r2SCAN+rVV10 predicts that the reaction Si-H* + Ta(NMe2)5 → Si-Ta(NMe2)4* + HNMe2 (ligand exchange on a hydrogen-ended surface) on hydrogen-terminated Si(111) surface with one H atom bonded to each topmost Si (calculated in a cell of 1.15 square nanometers) has an outward dipole of the supercell after the reaction and removal of any gaseous by-product, minus that of the pre-reaction surface of 1.05 e Å.

r2SCAN+rVV10 predicts that the etch step (*O)SiF3 + ClF3(g) → *OClF2 + SiF4(g) (ClF3 breaking the last Si-O back bond; once the site has reacted with 2 HF) on hydroxylated α-cristobalite SiO₂(101) (4.9 OH/nm², single silanols) (computational cell spanning 1.63 nm² in the surface plane) (remark: the saddle covers only a later part of the step) has an outward dipole moment of the cell at the TS relative to the unreacted surface of -0.48 e Å.

r2SCAN+rVV10 predicts that the etch step CHF3(g) → CHF2 (on 1 Ge) + F (on 1 Si) (CHF3 breaking its C-F bond) on Si₀.₅Ge₀.₅(100) p(2×2), clean, with buckled (asymmetric) dimers (computational cell spanning 1.22 nm² in the surface plane) (remark: one random arrangement of the alloy) has an outward dipole moment of the cell at the TS relative to the unreacted surface of 0.25 e Å, a Hirshfeld charge on the reacting Si atom at the transition state of 0.10 e, a Hirshfeld charge on the reacting C atom at the transition state of 0.29 e, a Hirshfeld charge on the reacting F atom at the transition state of -0.13 e and an out-of-plane dipole change per cell with the reaction products still adsorbed (relative to the surface before reaction, positive outwards) of -0.22 e Å.